Relaxed structures from a DFT study of an O vacancy near the interface of SiO2 on relaxed Si0.25Ge0.75(001)

They can include metastable forms and reference structures, such as a clean host or a free molecule. Learned potentials proposed many of the starting structures, and made any amorphous part.

A periodic cell (Ge70H4O71Si66), relaxed in HSE06:
211
Lattice="11.2212 0 0 0 11.2212 0 0.0683 0.5976 30.4881" pbc="T T T"
O 10.431 5.826 0.029
H 2.731 8.491 0.067
O 11.139 0.314 0.341
O 3.601 11.17 0.426
Ge 6.704 1.199 0.481
Ge 1.716 7.444 0.531
O 5.381 9.34 0.48
Si 4.825 4.847 0.737
Si 0.966 1.496 0.779
Si 9.655 4.638 0.84
Si 6.681 6.431 0.752
Si 10.136 10.326 0.82
Si 5.886 8.413 1.735
Si 2.776 0.41 1.798
Ge 5.705 2.954 1.927
Ge 2.939 5.825 1.901
Ge 8.377 0.184 1.983
Ge 11.073 3.117 2.032
Ge 0.155 8.664 2.02
Ge 8.324 5.799 2.34
Ge 4.19 1.633 3.318
Ge 1.475 4.421 3.333
Ge 4.317 7.296 3.299
Ge 7.075 9.853 3.32
Ge 1.627 10.072 3.333
Ge 9.732 1.645 3.449
Ge 9.884 7.305 3.446
Ge 7.037 4.216 3.586
Ge 5.606 0.111 4.678
Ge 0.056 0.192 4.718
Si 2.849 3.027 4.755
Ge 0.05 5.801 4.781
Ge 5.594 5.772 4.789
Si 8.496 8.647 4.834
Si 2.943 8.655 4.759
Si 8.468 2.955 4.968
Ge 1.457 1.621 6.132
Ge 1.494 7.248 6.122
Ge 7.085 7.193 6.145
Ge 7.019 1.511 6.176
Si 4.195 4.389 6.166
Si 9.881 4.393 6.197
Si 4.261 9.999 6.161
Si 9.88 10.025 6.155
Ge 2.865 0.177 7.541
Ge 5.609 2.983 7.542
Ge 0.045 8.627 7.547
Ge 5.656 8.614 7.543
Ge 8.482 0.15 7.575
Ge 0.049 3.004 7.569
Ge 2.841 5.794 7.56
Ge 8.48 5.78 7.571
Ge 4.224 1.599 9.005
Ge 9.86 1.597 8.992
Ge 1.459 4.38 9.003
Ge 7.068 4.352 8.979
Ge 4.242 7.216 8.975
Ge 9.85 7.219 8.994
Ge 1.474 9.992 8.996
Ge 7.076 9.972 8.997
Si 2.861 3.01 10.396
Si 8.485 2.989 10.379
Ge 5.627 5.769 10.373
Ge 11.231 5.76 10.395
Si 2.873 8.601 10.389
Si 8.451 8.601 10.39
Ge 0.042 11.391 10.411
Ge 5.654 11.392 10.397
Si 9.824 9.973 11.732
Ge 1.481 1.623 11.799
Ge 7.099 1.612 11.78
Si 9.835 4.348 11.771
Si 4.228 4.38 11.76
Ge 1.466 7.171 11.753
Ge 7.044 7.196 11.769
Si 4.254 9.974 11.752
Ge 5.668 3.062 13.149
Ge 8.44 5.737 13.142
Ge 11.192 8.554 13.083
Ge 0.03 3.023 13.211
Ge 2.838 5.725 13.196
Ge 5.599 8.585 13.192
Ge 2.922 11.39 13.152
Ge 8.498 11.373 13.171
Ge 1.403 9.959 14.419
Ge 4.358 1.612 14.572
Ge 9.852 1.605 14.625
Ge 9.846 7.108 14.556
Ge 4.145 7.194 14.634
Ge 7.105 9.934 14.578
Ge 1.457 4.356 14.722
Ge 7.014 4.461 14.669
Si 8.522 8.545 15.941
Si 2.663 8.595 15.925
Ge 0.094 11.352 15.943
Si 2.892 2.871 16.025
Si 8.434 3.014 15.977
Ge 5.779 11.381 15.999
Ge 11.247 5.83 16.132
Ge 5.582 5.916 16.122
Ge 3.785 10.375 17.012
Si 2.057 0.86 17.106
Si 10.322 9.535 17.129
Si 4.284 4.282 17.348
Si 0.834 7.842 17.279
Si 7.235 1.564 17.362
Si 7.063 7.39 17.415
Ge 9.913 4.2 17.464
H 10.928 3.151 17.945
O 8.424 0.938 18.34
O 7.759 6.279 18.365
Si 5.541 2.66 18.537
O 3.328 5.078 18.46
O 6.475 8.534 18.45
H 3.979 10.02 18.483
O 9.914 9.993 18.662
O 1.873 0.793 18.765
O 4.378 1.574 18.948
O 1.013 7.688 18.929
Si 8.877 5.479 19.204
Si 9.004 11.096 19.415
O 0.908 5.174 19.558
Si 2.945 1.568 19.699
Si 2.405 4.609 19.704
O 2.316 3.032 19.803
O 9.951 6.561 19.772
O 6.142 3.197 19.939
Si 6.632 9.155 19.94
Si 0.331 6.635 19.952
O 7.699 10.358 20.027
O 8.13 4.803 20.478
O 5.192 9.705 20.471
O 9.918 0.6 20.562
Si 6.689 4.272 20.988
O 7.105 8.008 20.995
O 2.992 5.115 21.107
O 5.588 5.452 21.086
O 3.186 1.002 21.175
O 3.93 7.526 21.19
O 0.688 6.955 21.486
Si 4.193 6.005 21.667
Si 4.376 8.997 21.689
Si 10.553 11.447 22.018
O 3.086 9.836 22.159
O 10.166 9.897 22.218
O 0.944 11.524 22.206
O 6.876 3.499 22.381
Si 2.548 11.359 22.37
Si 6.893 8.033 22.604
O 5.464 8.766 22.891
Si 0.41 6.697 23.051
O 9.868 1.145 23.157
O 6.946 6.531 23.179
O 4.144 5.911 23.273
O 8.054 8.853 23.324
O 10.995 5.245 23.396
O 10.484 7.697 23.543
Si 9.636 9.039 23.461
O 3.105 0.626 23.809
Si 6.542 3.063 23.893
O 1.782 6.918 23.874
O 5.188 2.202 23.995
O 7.711 2.085 24.406
Si 9.295 1.831 24.506
Si 3.145 6.305 24.482
O 9.998 3.257 24.699
O 6.415 4.443 24.749
Si 10.133 4.852 24.715
Si 7.133 5.898 24.657
Si 4.108 1.363 24.85
O 8.712 5.619 24.835
O 9.823 9.775 24.843
O 2.85 4.973 25.325
O 3.875 7.396 25.421
O 3.237 2.41 25.711
O 6.49 6.979 25.699
O 9.566 0.912 25.815
O 4.833 11.579 25.91
O 10.968 5.27 26.026
Si 10.211 10.672 26.078
O 0.604 10.79 26.144
Si 3.244 3.857 26.406
Si 5.142 7.595 26.413
O 5.167 9.159 26.85
O 4.658 4.165 27.117
Si 4.529 10.621 27.196
O 2.921 10.61 27.349
O 9.706 9.902 27.414
Si 1.409 11.102 27.512
O 2.168 3.867 27.585
Si 10.724 5.262 27.612
O 1.167 1.449 27.794
O 4.95 6.715 27.757
O 9.212 5.768 27.942
O 10.949 3.761 28.218
Si 5.231 5.188 28.22
O 0.52 6.363 28.237
O 6.809 4.843 28.323
Si 1.131 2.945 28.379
O 5.083 11.167 28.64
O 0.739 10.219 28.693
Si 10.494 9.483 28.785
Si 8.061 5.542 29.053
Si 0.139 7.349 29.486
H 7.452 2.374 29.73
O 4.543 5.008 29.669
O 7.509 6.923 29.742
O 1.565 2.852 29.923
O 9.622 10.179 29.971
O 8.688 4.582 30.216
Si 5.121 11.367 30.274

A periodic cell (Ge140H8O143Si132, charge +2), relaxed in HSE06:
423
Lattice="11.2212 11.2212 0 -11.2212 11.2212 0 0.0683 0.5976 30.4881" pbc="T T T"
O -0.697 5.601 0.121
O -0.499 16.674 0.175
O -0.103 11.518 0.329
O -7.669 11.066 0.375
Ge 1.667 7.407 0.488
O -5.862 9.273 0.455
O 5.377 9.277 0.472
O 3.572 11.09 0.45
Ge -4.55 12.379 0.493
Ge 6.649 12.373 0.475
Si 0.825 1.314 0.608
Si -4.508 6.366 0.711
Si -6.413 16.026 0.705
Si 4.841 16.019 0.691
Ge 1.812 18.716 0.734
Si -1.139 10.339 0.806
Si 0.96 12.675 0.771
Si -4.543 17.608 0.762
Si -1.609 4.476 0.855
Si -1.58 15.646 0.923
Si 9.915 10.09 0.959
Si 5.836 8.346 1.746
Si -5.316 8.351 1.702
Si -8.548 11.516 1.709
Ge 2.892 5.768 1.839
Si 2.74 11.573 1.808
Ge -5.577 14.127 1.914
Ge 5.666 14.128 1.929
Ge -0.219 2.915 1.985
Ge 0.095 8.623 1.958
Ge -2.881 11.38 2.011
Ge 8.259 11.366 2.045
Ge 2.993 16.94 1.974
Ge -0.17 14.187 2.125
Ge 0.096 19.797 2.142
Ge -2.904 5.717 2.323
Ge -2.913 16.927 2.322
Ge 1.434 4.309 3.247
Ge 4.249 7.227 3.28
Ge -6.868 7.255 3.316
Ge -4.164 9.793 3.31
Ge 1.57 10.004 3.311
Ge -7.133 12.795 3.253
Ge 4.148 12.804 3.317
Ge -1.365 7.25 3.41
Ge 7.001 9.764 3.358
Ge -9.612 10.023 3.366
Ge 1.436 15.568 3.364
Ge -1.532 12.77 3.528
Ge 9.705 12.757 3.489
Ge -1.409 18.399 3.517
Ge -4.225 15.366 3.584
Ge 7.013 15.386 3.579
Ge -5.672 11.28 4.634
Si 2.798 2.969 4.731
Ge 0.019 5.718 4.72
Si 2.888 8.593 4.747
Ge 5.56 11.291 4.697
Ge 0.029 0.118 4.766
Ge 5.56 5.729 4.77
Si -8.288 8.583 4.773
Si -2.749 8.581 4.826
Ge 0.034 11.327 4.75
Si 2.828 14.189 4.781
Ge 0.038 16.948 4.83
Ge 5.592 16.937 4.816
Si 8.447 8.587 4.866
Si -2.798 14.126 4.991
Si 8.43 14.116 4.968
Ge 1.432 1.578 6.145
Si 4.16 4.337 6.139
Ge 1.454 7.167 6.095
Ge 1.425 12.783 6.148
Ge 1.476 18.419 6.146
Si -1.363 4.34 6.176
Ge -4.148 7.146 6.162
Si 4.21 9.942 6.154
Si -6.984 9.958 6.156
Si -1.369 9.95 6.163
Ge -4.26 12.674 6.167
Ge 6.988 12.678 6.189
Si -1.378 15.553 6.224
Si 4.174 15.564 6.177
Ge -4.185 18.35 6.166
Si -1.37 21.175 6.18
Ge 2.816 5.742 7.548
Ge -5.587 8.577 7.547
Ge 0.017 8.553 7.546
Ge 5.616 8.577 7.548
Ge -5.651 14.163 7.535
Ge 0.02 2.965 7.574
Ge -2.752 5.726 7.576
Ge -2.771 11.317 7.564
Ge 2.841 11.348 7.556
Ge 8.461 11.325 7.587
Ge -8.375 11.354 7.55
Ge 0.025 14.173 7.588
Ge 5.589 14.163 7.556
Ge -2.77 16.956 7.591
Ge 2.828 16.968 7.58
Ge 0.023 19.796 7.574
Ge 1.437 4.342 9.002
Ge -1.393 7.17 9.006
Ge 4.208 7.172 8.971
Ge -4.165 9.933 9.002
Ge 1.443 9.936 8.992
Ge 7.05 9.929 8.999
Ge -7.025 12.789 9.01
Ge -1.399 12.769 8.99
Ge 4.2 12.782 9.012
Ge 9.834 12.781 8.997
Ge -4.187 15.525 8.982
Ge 7.052 15.532 8.987
Ge 1.436 15.56 9.011
Ge -1.399 18.398 9.011
Ge 4.222 18.405 8.982
Ge 1.452 21.177 9.007
Ge -0.002 5.725 10.406
Si -2.789 8.565 10.399
Si 2.849 8.563 10.393
Ge -5.58 11.37 10.399
Ge 0.02 11.352 10.407
Ge 5.644 11.367 10.403
Si -8.383 14.202 10.407
Si -2.762 14.169 10.384
Si 2.844 14.2 10.408
Si 8.467 14.174 10.394
Ge -0.005 16.949 10.407
Ge -5.616 16.96 10.374
Ge 5.616 16.963 10.378
Si -2.793 19.793 10.403
Si 2.853 19.791 10.4
Ge 0.025 22.587 10.418
Si -1.416 9.947 11.736
Si 4.238 9.949 11.742
Si -6.982 9.956 11.746
Si -1.417 21.173 11.739
Si -1.402 4.319 11.778
Ge 1.451 7.14 11.764
Ge -4.195 7.168 11.779
Ge -9.766 12.823 11.805
Ge -4.144 12.808 11.796
Ge 1.454 12.816 11.796
Ge 7.081 12.806 11.799
Si -1.407 15.536 11.768
Si -7.01 15.579 11.766
Si 4.217 15.579 11.765
Ge -4.199 18.387 11.773
Ge 1.449 18.365 11.764
Ge -0.037 8.539 13.087
Ge -8.308 11.379 13.147
Ge 2.919 11.379 13.144
Ge -2.798 16.931 13.144
Ge -0.043 19.76 13.092
Ge 0.015 3.004 13.225
Ge -2.797 5.713 13.154
Ge 2.83 5.705 13.211
Ge -5.637 8.575 13.189
Ge 5.581 8.569 13.188
Ge -2.733 11.356 13.183
Ge 8.489 11.355 13.191
Ge 0.013 14.223 13.214
Ge -5.565 14.274 13.167
Ge 5.66 14.273 13.168
Ge 2.833 16.929 13.205
Ge 1.402 9.959 14.406
Ge 1.397 21.178 14.413
Ge -1.384 7.089 14.549
Ge 4.132 7.194 14.636
Ge -4.133 9.919 14.577
Ge 7.085 9.911 14.579
Ge -6.882 12.822 14.578
Ge -1.382 12.817 14.637
Ge 4.35 12.82 14.584
Ge 9.843 12.816 14.644
Ge -1.39 18.301 14.551
Ge 4.131 18.421 14.632
Ge 1.447 4.339 14.729
Ge 1.449 15.558 14.716
Ge -4.22 15.681 14.69
Ge 6.999 15.675 14.698
Si -2.704 8.533 15.927
Si 2.664 8.613 15.916
Ge 0.105 11.35 15.933
Si -2.72 19.736 15.931
Si 2.66 19.83 15.922
Ge 0.1 22.565 15.945
Ge -5.458 11.37 15.998
Ge 5.777 11.365 16.011
Si -8.328 14.095 16.039
Si 2.895 14.099 16.032
Si -2.786 14.244 15.996
Si 8.438 14.238 16.005
Ge 0.017 5.821 16.13
Ge 5.564 5.932 16.145
Ge 0.024 17.037 16.127
Ge 5.561 17.16 16.142
Ge -7.447 10.383 17.034
Ge 3.778 10.383 17.038
Si -0.902 9.53 17.097
Si -9.167 12.094 17.123
Si 2.057 12.098 17.115
Si -0.911 20.728 17.083
Si 0.828 7.848 17.235
Si -4.009 12.786 17.348
Si 0.831 19.06 17.253
Si -4.152 7.403 17.418
Si 7.065 7.383 17.448
Si 7.238 12.775 17.371
Si -6.955 15.524 17.377
Si 4.253 15.538 17.374
Ge -1.301 4.214 17.497
Ge -1.283 15.421 17.487
H -0.276 3.179 17.982
H -0.258 14.381 17.962
O -2.801 12.156 18.294
O 8.448 12.167 18.344
O -3.455 17.458 18.348
O -3.456 6.289 18.363
O -4.704 8.571 18.445
O 3.302 5.088 18.491
O 6.53 8.508 18.53
H -7.25 10.023 18.504
H 3.972 10.022 18.509
Si -5.678 13.906 18.547
Si 5.546 13.919 18.519
O 3.277 16.295 18.502
O -1.305 9.988 18.63
O -1.345 21.157 18.614
O -9.36 12.062 18.779
O 1.859 12.068 18.77
O 1.033 7.733 18.88
O 1.026 18.962 18.903
O -6.859 12.857 19.004
O 4.346 12.886 18.958
Si -2.322 5.529 19.22
Si -2.301 16.732 19.209
Si -2.188 11.119 19.374
Si 9.034 11.072 19.387
O 0.923 5.268 19.686
Si -8.304 12.842 19.727
Si 2.917 12.852 19.711
O 0.9 16.51 19.727
Si 2.406 4.656 19.769
O -1.258 6.634 19.764
Si 2.376 15.876 19.783
O -1.274 17.872 19.75
O 2.272 3.077 19.861
Si -4.536 9.183 19.936
O 2.244 14.296 19.877
O -5 14.449 19.912
O 6.217 14.463 19.884
Si 0.341 6.751 19.961
Si 6.69 9.168 20.001
O -3.478 10.393 20.036
O 7.725 10.396 20.047
Si 0.318 17.997 19.994
O -3.063 4.869 20.508
O -5.978 9.72 20.473
O 5.244 9.708 20.518
O 10.03 11.694 20.514
O -1.229 11.887 20.456
O -3.025 16.06 20.498
O -4.054 8.023 20.976
Si -4.475 15.524 20.971
Si 6.709 15.532 20.963
O 7.224 8.092 21.105
O -5.579 16.701 21.066
O 5.587 16.688 21.059
O 3.048 5.146 21.155
O 3.204 12.247 21.164
O -8.081 12.252 21.197
O 3.007 16.367 21.173
O 3.985 18.77 21.248
O 4.001 7.546 21.286
O 0.679 7.249 21.455
O 0.596 18.525 21.497
Si 4.269 6.014 21.709
Si -6.764 9.021 21.711
Si 4.227 17.244 21.709
Si 4.441 9.027 21.755
Si -0.633 11.544 21.934
Si 10.589 11.657 22.033
O -8.049 9.852 22.195
O 3.147 9.868 22.204
O -1.179 10.051 22.177
O -10.267 11.374 22.246
O 0.976 11.496 22.183
O 6.842 14.74 22.347
Si -8.651 11.345 22.389
Si 2.584 11.385 22.365
O -4.307 14.755 22.367
Si -4.26 8.005 22.581
Si 6.958 8.072 22.703
O -1.047 1.823 22.756
O 9.794 10.511 22.826
O -5.647 8.811 22.893
Si 0.523 7.002 23.035
O 5.536 8.833 22.961
O -1.243 12.574 23.016
O -4.333 6.495 23.14
Si 0.436 18.338 23.092
O -4.291 17.762 23.201
O -0.238 5.608 23.337
O 4.251 5.876 23.321
O -3.032 8.663 23.343
O 4.18 17.142 23.325
O -0.331 16.952 23.405
Si -1.546 9.212 23.487
O 8.108 8.754 23.574
O -0.396 8.127 23.718
O -0.453 19.514 23.743
O 1.946 7.017 23.775
O -8.085 11.869 23.819
O 3.147 11.921 23.788
O 1.873 18.323 23.824
Si -4.604 14.309 23.876
Si 6.66 14.277 23.867
Si -1.664 20.557 23.878
O -5.933 13.406 23.976
O 5.305 13.442 24.091
O 7.873 13.255 24.193
Si 9.48 13.384 24.172
Si -1.796 13.276 24.356
O -3.401 13.363 24.369
O -1.204 14.761 24.412
Si 3.213 6.329 24.474
Si 3.157 17.615 24.485
O -1.388 3.656 24.553
Si -4.032 5.954 24.635
Si -1.073 5.204 24.654
Si -1.094 16.328 24.674
Si -4.094 17.165 24.69
O -2.439 6.03 24.846
O -1.615 10.136 24.776
Si -7.045 12.607 24.818
O 6.69 15.636 24.77
O -4.72 15.671 24.764
Si 4.128 12.649 24.851
O -2.51 17.039 24.954
O 2.817 5.018 25.318
O 10.084 12.454 25.34
O 2.751 16.31 25.341
O -1.743 21.112 25.407
O 3.89 7.404 25.468
O 3.891 18.672 25.464
O 3.225 13.735 25.632
O -4.74 6.961 25.692
O 6.473 6.999 25.741
O -1.357 12.498 25.71
O -7.893 13.69 25.653
O -6.351 11.607 25.91
O -0.187 5.434 25.98
Si -1.008 10.948 25.986
O 4.763 11.638 25.963
O -0.23 16.568 26.024
O 0.604 10.779 26.091
Si 10.294 11.081 26.104
O 0.639 21.86 26.087
Si 3.312 3.904 26.358
Si -6.035 7.611 26.418
Si 3.214 15.159 26.361
Si 5.147 7.629 26.453
O -5.887 9.174 26.824
O 5.182 9.199 26.854
O -6.494 15.492 27.034
O 4.645 15.487 27.028
O -8.203 10.389 27.246
Si -6.593 10.591 27.153
Si 4.494 10.629 27.207
O -1.642 10.333 27.346
O 2.889 10.53 27.378
Si -9.663 10.978 27.364
Si -0.457 5.129 27.529
Si 1.392 11.078 27.474
O 2.296 3.816 27.595
O -9.842 12.568 27.596
O 2.194 15.097 27.598
Si -0.48 16.455 27.592
O 9.88 11.32 27.692
O 1.227 12.661 27.749
O 4.982 6.779 27.826
O 4.993 17.987 27.792
O -0.235 3.541 27.882
O -1.969 5.574 27.92
O -1.929 17.029 28.012
Si 1.195 2.838 28.186
O -0.261 14.948 28.158
Si 5.234 16.433 28.186
Si -5.947 16.451 28.201
Si 1.153 14.142 28.35
O 6.793 16.02 28.302
O -4.366 16.103 28.301
O 0.622 17.5 28.274
O 0.613 6.022 28.355
O -6.144 11.152 28.623
Si -0.911 9.753 28.663
O 0.632 10.274 28.657
O 5.043 11.164 28.657
O 0.834 21.484 28.665
O -0.826 8.149 28.796
Si -3.141 5.445 29.019
Si -0.609 22.084 29.042
Si -3.123 16.765 29.07
Si 0.177 7.074 29.508
O -6.646 16.178 29.631
O 4.516 16.215 29.625
O -3.659 6.837 29.717
H -3.809 13.546 29.734
H 7.453 13.506 29.738
O 1.411 2.676 29.776
Si 0.635 18.009 29.774
O -3.657 18.133 29.784
O -1.724 10.331 29.928
O 1.518 14.073 29.917
O -1.579 21.194 29.974
O -2.559 4.467 30.195
O -2.514 15.753 30.203
Si -6.111 11.311 30.26
Si 5.085 11.306 30.286
H 2.746 9.012 30.431
O 10.956 11.9 30.424
H 2.78 20.255 30.432
